Simulation summary

formula; symmetry; case; functional; E_surf [J m⁻²]
TiNiSi; F-43m; (110) surface, 5.9 Å film; PET-MAD-S 1.6 (machine-learned potential); 2.54